{"compound": "La3 O6 Sc2 Y1", "space_group": "#12", "system": "[001] axis strained uniaxially by +0.5%", "method": "PET-OMAD-S (machine-learned potential)", "mean atomic volume [A^3/atom]": 20}
{"compound": "Ag3 Se4 Te1", "space_group": "#12", "method": "PET-OMAD-S (machine-learned potential)", "arithmetic mean of the Voigt and Reuss shear moduli [GPa]": 18.05, "isotropic Young's modulus in the Voigt–Reuss–Hill (VRH) scheme [GPa]": 49.18, "Γ-point frequency of the computational cell's topmost phonon branch [cm-1]": 179.5, "total energy with respect to the C2/m configuration with 42% unlike-atom pairs [meV per atom]": -0.355, "ν (Hill average)": 0.362, "polycrystalline longitudinal sound velocity [km s⁻¹]": 3.356}